Computed values

When CHCHCHC(C)CH adsorption on Ni-terminated δ-Ni₂Si(100), axes ordered b < a < c is calculated with rev-vdW-DF2, the net Bader charge on the adsorbate is -2.56 e, the work function change on adsorption (one adsorbate per 1.05 nm²) is -0.43 eV and the highest harmonic wavenumber of the adsorbate is 3066 cm-1.

We ran ωB97X-D3(BJ) on gaseous BMe(OiPr)⁺ (singlet, cation of: isopropoxo(methyl)boron) and found that its zero-point energy is 3.789 eV.

We ran HSE06 + one-dimensional multiphonon theory on arsenic substituting for nitrogen in β-trisilicon tetranitride (N site in a shell of 3 Si, mean radius 1.74 Å, charge states +1 and 0 with net moments of 1 μB and 0 μB respectively, the +1 state being metastable) (remark: one charge is never the lowest (negative U); such values missed their lab check badly, and real capture can be far faster) and found that its direct multiphonon capture cross-section at 300 K (hole capture at charge 0) is 4.6e-16 cm², its direct multiphonon capture cross-section at 150 K (hole capture at charge 0) is 7e-16 cm², its direct multiphonon capture cross-section at 450 K (hole capture at charge 0) is 3.4e-16 cm², its direct multiphonon capture coefficient at 300 K (hole capture at charge 0) is 5.3e-09 cm³/s and its activation energy of the capture cross-section near 300 K (hole capture at charge 0) is -0.02 eV.

When the sublimation 1/2 Zn2(C6H12NS2)4(s) → ZnC12H24N2S4(g) (C6H12NS2 has SMILES CCN(C(=S)[S-])C(C)C) (molecular solid, space group: P21/c, formula units per primitive cell: 2) is calculated with rev-vdW-DF2 (remark: this method missed its lab check on differences between like compounds; probably too high, as the crystal has no thermal expansion or disorder), the sublimation entropy at 298 K and 1 bar is 264 J/(mol K).

When gaseous GeH2MeCl (name: chloro(methyl)germane) is calculated with B2GP-PLYP-D3(BJ)//ωB97X-D3(BJ) (remark: not checked against measurements), the vertical ionization energy is 10.86 eV and the adiabatic ionization energy is 10.18 eV.

We ran r2SCAN+rVV10 on HfO₂ (polar orthorhombic Pca2₁) doped with Ba on 3.12% of the cation sublattice and charge-balanced by vacancies on 1.56% of O sites (single-domain (111) epitaxial film at -3% in-plane biaxial strain, single Hf₃₁BaO₆₃ SQS, 1 ∥ long axis, 3 ∥ polarization defined relative to the fluorite phase) and found that its clamped-ion piezoelectric constant e33 is 0.57 C/m², its internal-strain part of the piezoelectric constant e33 is -2.88 C/m² and its clamped-ion elastic constant C33 is 472 GPa.

When a neutral Ca atom on Ga's site in 2×2 Ga adatom structure of clean GaN(0001) (1.05 nm² simulation cell) is calculated with RPBE//r2SCAN+rVV10 (remark: r2SCAN+rVV10 missed its lab check; includes a rearrangement of the surface; the polar slab has an unscreened field), the segregation energy from the fifth atomic layer to the top atomic layer (a site that bears an adatom) (negative if favourable) is -1.38 eV, the segregation energy from the fifth atomic layer to the top atomic layer (a threefold site) (negative if favourable) is -1.89 eV and the segregation energy from the fifth atomic layer to the third atomic layer (negative if favourable) is -0.19 eV.

When Ca on C's site in C (Fd-3m) (charge -1, 1 unpaired electron) is calculated with HSE06 (partly with r2SCAN force constants) + T-matrix (remark: not checked against measurements; leaves out scattering by the defect's spin or reorientation; from a small supercell, whose images affect the defect strongly), the resonant phonon-scattering frequency is 3.8 THz.

When gaseous BMeF (name: fluoro(methyl)boron) is calculated with r2SCAN-D4//ωB97X-D3(BJ), the adiabatic ionization energy is 7.04 eV.

When N impurity replacing O at the 180° DW on (010) in the polar o-phase (Pca2_1) of Hf₀.₅Zr₀.₅O₂ (with the tetragonal pattern reversed and the polar layers in register, which is locally Pbca, cations ordered in planes that alternate along c, at +1% biaxial strain across the polar axis, charge -1, defect at (0.25, 0.75, 0.25) of the non-polar parent's cell, 3-fold O site, one defect per 53 Å² of wall, wall moving with oxygen crossing the cation plane) is calculated with r2SCAN+rVV10 (remark: not checked against measurements), the barrier for the same area of wall without the defect is 0.780 eV.

When H interstitial near the interface of coherent Si₀.₇₅Ge₀.₂₅ on Si(001) (4.1 Å into the Si from interface 1, bonded to 2 Si at charge +1, bonded to 1 Si at charge -1, Fermi level at the VBM of Si0.75Ge0.25, against H2 molecules) is calculated with HISS (remark: one site in one model; not checked against measurements), the formation energy (charge 0) is 1.86 eV and the formation energy (charge -1) is 2.51 eV.

We ran ωB97M-V//ωB97X-D3(BJ) on dissociative electron attachment to gas-phase Cu(O₂CH) giving Cu⁻ + O₂CH (remark: not checked against measurements) and found that its thermochemical threshold energy at 0 K is 2.60 eV.

We ran RPBE//rev-vdW-DF2 on the splitting of surface-bound HCl into chlorine and hydrogen adatoms on the (111) face of rhodium precovered with 6.0 iodine atoms per square nanometer (periodic surface cell of 1.01 square nanometres) (remark: the reactant is unbound in this method, so this means little) and found that its activation barrier from the adsorbed reactant is 0.34 eV.

We ran optB88-vdW//rev-vdW-DF2 on Ru(C₂H₄)Cl(CO)₃* on Ru(0001) (remark: the same calculation in rev-vdW-DF2 missed its lab check; a ligand is bound by another atom than usual; some starts fell apart, so it may be short-lived) and found that its formation energy (against Ru(s), CH4(g), H2O(g), HCl(g) and H2(g)) is 3.23 eV.

We ran harmonic transition-state theory on rev-vdW-DF2 on splitting of chemisorbed COOH into adsorbed CO₂ and a hydrogen adatom on Al-terminated Al₃Ti(110) (remark: this method missed its lab check on barriers; further bonds break past the saddle) and found that its log10 of the forward rate constant in s⁻¹ (200 °C) is 8.4, its log10 of the forward rate constant in s⁻¹ (300 °C) is 9.1, its log10 of the forward rate constant in s⁻¹ (400 °C) is 9.7 and its log10 of the backward rate constant in s⁻¹ (300 °C, per site at unit coverages) is 4.6.

We ran HSE06 on r2SCAN geometries on an O atom (of a hydroxyl; neighbours Ga at 1.92 Å (which has 4 O), Zn at 1.96 Å (4 O), Zn at 2.39 Å (5 O); H at 0.974 Å; 0.97 Å from the defect) at interstitial H (charge +1; as a hydroxyl; nearest metals Zn at 2.3 Å, Ga at 2.4 Å, Zn at 2.8 Å, Zn at 2.9 Å and Zn at 3.1 Å) in amorphous InGaZnO4 of low density (5.53 g/cm³) (remark: such values missed their lab check; a learned potential made the glass; the sign means little, as η is near 1) and found that its quadrupole coupling C_Q of ¹⁷O is -6.26 MHz and its field-gradient asymmetry η is 0.92.